Q: What does r2SCAN give for scandium monoboride in No. 63?
A: The volume is 13.4 Å³ per atom.

Task: estimate the PBEsol result for Ca3La2Fe2Nb2As2N6S in I4/mmm.
Answer: maximum zone-center phonon frequency without the nonanalytic correction 741 cm⁻¹

Q: What does r²SCAN+U give for Ga<sub>2</sub>CoO<sub>5</sub> in No. 2?
A: The D<sub>calc</sub> is 5.48 g cm⁻³ and the E<sub>hull</sub> (compound itself excluded from the hull) is 88 meV/atom.

Q: What does r2SCAN give for RuGaO<sub>3</sub> in No. 14?
A: The volume is 10.0 Å³ per atom.

Task: estimate the r2SCAN result for hafnium monofluoride in No. 221.
Answer: D<sub>calc</sub> 10.49 g cm⁻³, cohesive energy 5.45 eV per atom and N(E<sub>F</sub>) 0.788 per eV per atom

Task: estimate the r²SCAN+U result for CeCoInCl6 in Pc.
Answer: net magnetic moment μ 0.00 μ_B/atom

Q: What does r2SCAN give for LuLiO<sub>2</sub> in No. 166?
A: The D<sub>calc</sub> is 7.65 g cm⁻³, the E<sub>hull</sub> (compound itself excluded from the hull) is 76 meV/atom and the cohesive energy is 5.97 eV per atom.

Q: What does r2SCAN give for CaGeO4 in P212121?
A: The volume is 12.0 Å³ per atom.